TlKS (Pnma) / SCAN / CBM effective mass 0.56 m₀